Simulation summary

When the (11-20) surface of lithium gallium ditelluride (space group No. 160) (19.8 Å thick film) is calculated with DFT-PBE, the electron affinity is 4.78 eV.